formula & symmetry & system & method & radial distance R of the 4 nearest P atoms from Na [Å] & spring constant along the Na–P axis for each of the 4 nearest P atoms [eV/Å²] & radial distance R of the 6 nearest In atoms from Na [Å] & spring constant along the Na–In axis for each of the 6 nearest In atoms [eV/Å²] \\
\hline
zinc-blende InP & F-43m & interstitial Na, charge +1 & hybrid DFT (HSE06) & 2.62 & 3.1 & 3.06 & 1.5 \\